* GaAl$_{3}$N$_{3}$P (Amm2, orthorhombic): PET-OMat-S+D3(BJ) (machine-learned potential) elastic Debye temperature 661.3 K
* LaAlSeS (Pm, monoclinic): HISS elastic Debye temperature 332.2 K